Task: estimate the r2SCAN on r2SCAN+rVV10 geometries result for a C atom (bonded to 3 H and C) of intact adsorbed EtSH on 0.5 ML O(3-fold hollow)/Mo(110)-(2×1) (coverage 0.89 × 10¹⁴ cm⁻²) (remark: at best metastable, as a reacted form is lower; the hole is probably overscreened in this small cell).
Answer: final-state Bader charge of C, including the core-hole charge -1.11 e and screening electrons gained by the adsorbate with the core hole (Bader count, which overstates charge transfer) 0.44

Task: estimate the r2SCAN on r2SCAN+rVV10 geometries result for a C atom (bonded to 2 H, O and C) of intact adsorbed EtOH on dried non-crystalline SiO2 with strained, surface-exposed Si and free OH at an areal density of 1.4 nm⁻² (coverage 0.69 × 10¹⁴ cm⁻²) (remark: one small patch, and a learned potential made the glass; the surface is metastable, as it has a lower form).
Answer: ground-state Bader charge of C 0.36 e, final-state Bader charge of C, including the core-hole charge -0.62 e and screening electrons gained by the adsorbate with the core hole (Bader count, which overstates charge transfer) 0.12

Task: estimate the r2SCAN on r2SCAN+rVV10 geometries result for a C atom (bonded to 2 H and 2 C) of intact adsorbed (2,4-dimethylpentadienyl)(ethylcyclopentadienyl)ruthenium on Ru(0001) (clean surface) (coverage 0.99 × 10¹⁴ cm⁻²) (remark: partly dissociated, with a bond stretched by over 18%; the hole is probably overscreened in this small cell; a charge-transfer final state, so the main line may lie higher).
Answer: final-state Bader charge of C, including the core-hole charge -1.06 e and screening electrons gained by the adsorbate with the core hole (Bader count, which overstates charge transfer) 0.74

Q: What does r2SCAN on r2SCAN+rVV10 geometries give for a C atom (in C2H8N, which has no bond to the surface; bonded to 3 H and N; one of 2 alike) of reacted HNMe2 (turned into C2H8N (with H from the slab, with no bond to the surface)) on O-terminated TiN(111) (1 ML of O on the sites of the next N layer, with H on one third of the O atoms) (coverage 1.08 × 10¹⁴ cm⁻²) (remark: an idealized termination; other products may be lower; the hole is probably overscreened in this small cell; a charge-transfer final state, so the main line may lie higher)?
A: The final-state Bader charge of C, including the core-hole charge is -0.85 e and the screening electrons gained by the adsorbate with the core hole (Bader count, which overstates charge transfer) is 0.67.